Simulation summary

Compound, Space group, System, Theory, Result
(110) Pd2Ni2Zn3 surface, "R-3m, #166", 10.5 Å thick, DFT-r2SCAN, density of states within about 0.2 eV of the Fermi energy 0.476 states/eV per atom
InGaAl2O6, "R3m, #160", "Mg on the Ga site (Mg_{Ga}), 1 out of 4", optPBE-vdW, net spin magnetisation per cell 0.930 μB; highest spin magnetic moment among all atomic sites 0.335 μB